Simulation summary

formula; symmetry; case; functional; remark; result
second transition state in the aqueous cleavage of the Si-Si bond of Si(OH)-Si at a corner of a ten-atom cage cut from silicon and capped with H, as on a (111) face (a cluster model of silicon) by OH⁻; -; "3 further explicit waters, etchant at 1 mol/L, direct path with no adduct; at this point: H transfer"; ωB97M-V/SMD//B3LYP-D4; -; "charge of the central Si in Knizia's intrinsic atomic orbital scheme 1.10 e; q_IAO(leaving Si) -0.10 e"
L12 VRh₃; -; r2SCAN structure; PBEsol; -; "G/A (ballistic) across (001) 0.852 ×10¹⁵ S/m²; G/A (ballistic) across (110) 0.798 ×10¹⁵ S/m²; G/A (ballistic) across (111) 0.815 ×10¹⁵ S/m²"
Si-site-doped SiGe (F-43m) with 8.7×10²⁰ B atoms per cm³ (3.7% of that sublattice); -; ordered alloy, periodic array of neutral dopants, at the undoped r2SCAN lattice, no spin-orbit coupling; HSE06 on r2SCAN geometries; not checked against measurements; "energy of the VBM above the Fermi level for the undoped host at the same hole concentration, assuming rigid bands 0.323 eV; density of states at E_F with the host bands unperturbed and E_F shifted to give the same hole concentration 4.3e+21 per eV per cm³"
hafnon (HfSiO₄); -; O vacancy defect (v_O), charge -3, spin 1/2, about Cs symmetry, nucleus: Hf with 7 O at 2.09 to 2.38 Å and 1 Hf at 3.06 Å, 3.06 Å from the atom with the most spin; r2SCAN on HSE06 geometries; the state is in doubt; spin-up minus spin-down electron count in the atom's Voronoi cell 0.077 electrons
3C-SiC; F-43m; Pt on C's site; r2SCAN with HSE06 band edges; a charge may not be stable; "zero-phonon line for hole capture in charge state +1 1.89 eV; relaxation energy for hole capture in charge state +1 0.44 eV; mean phonon energy ħω for hole capture at q = +1 58 meV; classical barrier ΔE_b for non-radiative hole capture in the +1 charge state 1.20 eV; emission FWHM at 300 K for hole capture in charge state +1 0.42 eV"
initially bare Al(111), after adsorbing 10.9 I per nm²; -; 0.83 nm² cell; r2SCAN+rVV10; "a rebuilt layer, which a real surface needn't reach; this method missed its lab check on level shifts"; "work function 5.45 eV; work function change relative to the unmodified surface 1.27 eV"
clean TiN(100); -; "F atom (bonded to W, and to Ti of the surface; one of 4 alike) of intact adsorbed WF6, coverage 0.86 per nm²"; r2SCAN ΔSCF on r2SCAN+rVV10 geometries; its lab check passed, but had no case like this; Fermi-referenced F 1s XPS binding energy calibrated to a single measured peak 684.76 eV
surface reaction CH₃CNC* + O* ⟶ CH₂CNC* + OH* on the Rh(111) slab; -; -; r2SCAN+rVV10//rev-vdW-DF2; "not checked against measurements; the slab's lower magnetic state isn't used"; reaction energy relative to isolated adsorbed species, without coadsorbate interactions 0.10 eV
F adlayer on the Al-terminated RuAl(100) surface; -; 1.07 nm² cell; RPBE//rev-vdW-DF2; "not checked against measurements; the surface itself rearranges"; "average formation energy per adsorbate with respect to F₂ gas, 11.2 adsorbates/nm² -4.03 eV; average formation energy per adsorbate with respect to F₂ gas, 13.0 adsorbates/nm² -3.94 eV; average formation energy per adsorbate with respect to F₂ gas, 14.9 adsorbates/nm² -3.82 eV"
monoclinic InGaZnO₄; P2/m; O vacancy defect adjacent to Hf at the In position (v_O–Hf_In), with its cations ordered, on the In site with 6 O neighbours at a mean 2.19 Å and the O site with 1 Ga + 3 In neighbours at a mean 2.15 Å, net spin 1 μB at charge +2 and 0 μB at charge +1, in a metastable form at charge +1; HISS; "one charge is never the lowest (negative U); the pair isn't bound at some charges; such barriers missed their lab check, and real ones can be far lower"; "electron capture barrier E_b (classical, CCD, initial charge state q = +2) 0.01 eV; Marcus activation energy for electron capture by the defect in charge state +2 0.02 eV; classical barrier for hole capture at charge state +1 (configuration-coordinate diagram) 0.86 eV; activation barrier for capture of a hole at charge +1, Marcus model 1.02 eV"
Si; -; H interstitial adjacent to substitutional Ag (Hᵢ–Ag_Si), charge -1, Cs symmetry, local vibrational mode: the highest of 2, mainly a stretch of Si-H; HSE06 at r2SCAN's lattice; rough, as the stretch pulls hard on its neighbours; harmonic frequency calculated in the 64-atom host supercell with one k-point 1894 cm-1
pristine Mo(110); -; Si atom (bonded to 3 C and Cl) of intact adsorbed SiMe3Cl, coverage 0.89 per nm²; RPBE ΔSCF on r2SCAN+rVV10 geometries; "not checked against measurements; at best metastable, as a reacted form is lower"; binding-energy shift ΔE_B of the Si 2p3/2 level from that of Si bound to 3 C and Cl in gaseous (CH3)3SiCl after addition of the adsorbate-free surface's work function φ -0.91 eV
amorphous GaZnO_x (Ga/Zn = 1/2); -; "Ga atom (bonded to 4 O; 3.57 Å from the defect) at an O vacancy (charge 0; the missing O was bonded to 2 Ga and 2 Zn; nearest metals Ga at 1.6 Å, Ga at 1.7 Å, Zn at 2.6 Å, Zn at 2.8 Å and Zn at 3.3 Å)"; r2SCAN; "not checked against measurements; a learned potential made the glass; includes a lasting rearrangement of the glass; with the core hole its sign may differ"; "initial-state Ga 1s core-level shift (CLS) from the mean Ga binding energy in the defect-free film 0.25 eV; initial-state Ga 1s core-level binding energy shift relative to the same atom in the defect-free structure 0.19 eV"
fragmentation of adsorbed CHCC into CH and C2 adspecies on Si-terminated TaSi₂(10-12); -; -; harmonic transition-state theory on r2SCAN+rVV10//rev-vdW-DF2; the same calculation in rev-vdW-DF2 missed its lab check on barriers; log10 of the site-normalized backward rate constant in s⁻¹ at unit coverages, 300 °C 4.2
monoclinic HfO2; P21/c; Sr on Hf's site, net spin 0 μB at charge 0 and 1 μB at charge -1, in a metastable form at charge 0; HSE06; "one charge is never the lowest (negative U); the host also self-traps holes; such energies were too low in their lab check"; vertical photoionization energy for hole emission from charge state 0 5.46 eV
aqueous [Sn(C6H4O2)(OH)2(H2O)2]; -; "octahedral, singlet, ligand bound by 2 phenolic O; ligand, in any protonation state: catecholate"; B3LYP-D4/C-PCM with no outer waters; -; "shortest bond length from Sn to the ligand's phenolic O 2.064 Å; longest bond length from Sn to the ligand's phenolic O 2.069 Å; Sn–OH bond length 2.011 angstrom; distance between tin and the coordinated water oxygen 2.258 angstrom"
CH4 adsorbed on bare rutile SnO2(110); -; coverage 0.78 per nm², intact; rev-vdW-DF2//r2SCAN+rVV10; depends on the slab's thickness; adsorbate binding energy E_b (more negative = stronger binding) -0.29 eV
GaN; -; N self-interstitial (Nᵢ), charge +2, spin 1/2, about C1 symmetry, nucleus: Ga with 4 N at 1.87 to 2.12 Å, 2.12 Å from the atom with the most spin; r2SCAN on HSE06 geometries; -; "C_Q(⁶⁹Ga) 86.5 MHz; spin-up minus spin-down electron count in the atom's Voronoi cell 0.002 electrons"
C on Se's site in free-standing monolayer WSSe (Janus 2H); -; -; rev-vdW-DF2; -; lowest-energy charge state for a mid-gap Fermi level 0.00 e
amorphous SiO2 with 4.1 OH per nm²; -; "reaction O-H* + AlMe3 → O-AlMe2* + CH4 (AlMe3 = trimethylaluminium) at a full inhibitor layer of (dimethylamino)trimethylsilane (bound by SiMe3(NMe2) + H* → SiC3H9* + C2H7N; 2.8 per nm²), 1.45 nm² cell"; r2SCAN+rVV10; "one patch of a glass that a learned potential made; the slab has a lower form"; "H–C distance of the forming or breaking bond in the activated complex 1.51 angstrom; Al–O distance of the forming or breaking bond in the activated complex 2.01 angstrom; O–H distance of the forming or breaking bond in the activated complex 1.12 angstrom; Al–C distance of the forming or breaking bond in the activated complex 2.08 angstrom"
a-In–Ga–Zn–O with cation ratio In:Ga:Zn = 3:1:1; -; Ga atom (bonded to 5 O at 1.85 to 2.06 Å), defect-free, quenched sample 3; LAK on r2SCAN geometries; "such values missed their lab check; a learned potential made the glass"; ⁷¹Ga quadrupolar coupling constant C_Q 16.5 MHz
β-Ga₂O₃ (space group C2/m) doped with 1.6×10²¹ cm⁻³ Br (2.78% substitution on the O sublattice); -; periodic array of neutral dopants, site beside 3 Ga (1 of them tetrahedral), at the undoped r2SCAN lattice, no spin-orbit coupling; HSE06 on r2SCAN geometries; "this method missed its lab check; forms that distort the whole host were lower"; calculated change in E_g with doping (host-like valence edge to host-like conduction edge) -0.326 eV
AlN; -; Mn interstitial (Mnᵢ), charge +1; PBEsol; -; "distance from Mn to each of its 4th through 6th closest Al neighbors 2.49 angstrom; Mn–Al stretching force constant for the 4th to 6th nearest Al atoms 2.8 eV/Å²"
5-layer stack of WS2 in AbA BcB CaC BcB CbC stacking; -; sites lettered from the bottom, anions in capitals; optB86b-vdW; not checked against measurements; "unit-cell parameter frozen at the single-layer value 3.168 angstrom; interlayer binding energy per unit area per interface 25.18 meV Å⁻²; electrostatic potential of the top vacuum region relative to the bottom one -57.6 mV; perpendicular 2D polarization P_⊥ (positive from bottom to top) -0.510 pC/m"